dissociation of adsorbed SiHN(CH3)2 into adsorbed SiN(CH3)2 and an adsorbed H atom on Ni-terminated δ-Ni2Si(100) (axes b < a < c) / harmonic transition-state theory on optB88-vdW//rev-vdW-DF2 (remark: the same calculation in rev-vdW-DF2 missed its lab check on barriers) / log10(k_1/s⁻¹), forward step, T = 200 °C 10.6 / log10(k_1/s⁻¹), forward step, T = 300 °C 11.1 / log10(k_1/s⁻¹), forward step, T = 400 °C 11.5 / base-10 logarithm of the per-site reverse rate constant in s⁻¹ at 300 °C and unit coverages 12.7
gas-phase ion-pair formation e⁻ + IrCp(CO)(SMe2) → IrCp(CO)⁻ + Me2S⁺ + e⁻ / B2GP-PLYP-D3(BJ)//ωB97X-D3(BJ) (remark: not checked against measurements) / thermochemical threshold at 0 K 9.20 eV
GaP, interstitial gallium, charge 0, spin 1/2, about Cs symmetry, nucleus: P with 4 Ga at 2.36 to 2.38 Å, 3.45 Å from the atom with the most spin, mean of 2 alike / PBEsol on HSE06 geometries (remark: this charge is never the stable one; the state is in doubt) / net spin within the atom's Voronoi cell 0.019 electrons
clean Si(100)-p(2×2) surface with asymmetric dimers, intact adsorbed Co(CO)3(NO), coverage 0.85 per nm² / r²SCAN on r²SCAN+rVV10 geometries / adsorption-induced vacuum level shift ΔE_vac (relative to the surface without adsorbate) 0.11 eV
amorphous InGaZnO4 of low density (4.75 g/cm³), H atom (of a hydroxyl; nearest O at 1.000 and 1.69 Å; its O has Ga at 1.93 Å (which has 4 O), In at 2.13 Å (5 O)) at interstitial H (charge -1; as a hydroxyl; nearest metals Ga at 2.4 Å, In at 2.5 Å, Zn at 2.7 Å, In at 2.9 Å and In at 3.0 Å) / LAK on r²SCAN geometries (remark: such values missed their lab check, which had only other elements; a learned potential made the glass; metals trap two of the electrons, and in HSE06 such forms are almost never as stable as charge +1) / C_Q (e²qQ/h) of ²H 0.193 MHz / η (EFG) 0.06
amorphous In-Ga-Zn oxide (In:Ga:Zn = 2:3:1), O atom (bonded to 3 In and 1 Ga; 3.17 Å from the defect) at interstitial H (charge +1; as a hydroxyl; nearest metals Ga at 2.4 Å, Zn at 2.8 Å, In at 2.8 Å, In at 3.4 Å and In at 3.5 Å) / r²SCAN (remark: such values missed their lab check; a learned potential made the glass) / ¹⁷O QCC (C_Q) -2.64 MHz / η (EFG) 0.68
TaN (P-6m2), WC-type structure, in uniaxial strain normal to (0001), lateral lattice held / r²SCAN / separation of the tantalum–nitrogen neighbours most extended by the load at 0% applied tensile strain 2.226 Å / separation of the tantalum–nitrogen neighbours most extended by the load at 1.2% applied tensile strain 2.237 Å / separation of the tantalum–nitrogen neighbours most extended by the load at 3% applied tensile strain 2.254 Å / separation of the tantalum–nitrogen neighbours most extended by the load at 6% applied tensile strain 2.283 Å / separation of the tantalum–nitrogen neighbours most extended by the load at 9% applied tensile strain 2.312 Å / separation of the tantalum–nitrogen neighbours most extended by the load at 12% applied tensile strain 2.341 Å
amorphous HfO2 with 6.7 OH/nm², reaction PH3 → PH2* + H* (with the H going to the surface's O), 1.19 nm² cell / optB88-vdW//r²SCAN+rVV10 (remark: r2SCAN+rVV10 missed its lab check on barriers; one patch of a glass that a learned potential made; other bonds change too) / barrier height measured from the adsorbed state 0.97 eV / apparent activation energy relative to the separated reactants 0.36 eV
reaction Ru(tmm)* → Ru(CH2C(CH)CH2)* + H* on Ru(10-11), tmm: trimethylenemethane / RPBE//rev-vdW-DF2 / activation energy (E_a) relative to the adsorbed reactant state 0.53 eV
uncovered Rh(111) surface, reaction C5H5* + H* → CpH (ligand's removal by adsorbed hydrogen; following CpH → C5H5* + H*), 0.99 nm² cell / transition-state theory on rev-vdW-DF2//r²SCAN+rVV10 (remark: not checked against measurements; its electronic state is in doubt; r2SCAN+rVV10's magnetism here may be an artefact; the products lie above the transition state) / log10 of k in 1/s for the activated step at a temperature of 100 °C 0.7 / log10 of k in 1/s for the activated step at a temperature of 200 °C 3.4 / log10 of k in 1/s for the activated step at a temperature of 300 °C 5.1 / log10 of k in 1/s for the activated step at a temperature of 400 °C 6.3
amorphous WO3 with 4.1 OH/nm² (model of the native oxide on W), reaction HfCp(OMe)3 → Hf(C5H5)(OMe)2* + OMe* (HfCp(OMe)3 = (cyclopentadienyl)trimethoxohafnium), 1.46 nm² cell / HSE06-D3(BJ)//r²SCAN+rVV10 (remark: not checked against measurements; one patch of a glass that a learned potential made; other bonds change too) / ΔE_r for forming the adsorbed products from the non-interacting reactants -1.45 eV
NHNH* on Ni(111) / rev-vdW-DF2 (remark: this method missed its lab check) / surface binding energy of the adsorbate, E_b (negative if bound) -1.95 eV / formation energy ΔE_f with respect to gaseous NH3 and H2 1.30 eV